Calculations on rhombohedral At1 Cl6 Cs1 in R-3m with r²SCAN+rVV10 yield a principal component of the electric field gradient at the cesium site of -2.03 ×10²¹ V/m², an EFG asymmetry parameter η at the Cs site of 0.00, a magnitude of the Cs quadrupole coupling constant of 0.168 MHz, a highest zero-field quadrupole resonance frequency of the Cs nuclei of 0.036 MHz, a principal component of the electric field gradient at the astatine site of 4.38 ×10²¹ V/m² and an EFG asymmetry parameter η at the At site of 0.00.

With r²SCAN, we obtain for tetragonal Mg1 Rh2 Sb1 in P4/mmm a principal component of the electric field gradient at the magnesium site of -1.69 ×10²¹ V/m², an EFG asymmetry parameter η at the Mg site of 0.00, a magnitude of the Mg quadrupole coupling constant of 8.13 MHz, a highest zero-field quadrupole resonance frequency of the Mg nuclei of 2.44 MHz, a principal component of the electric field gradient at the rhodium site of -6.25 ×10²¹ V/m² and an EFG asymmetry parameter η at the Rh site of 0.30.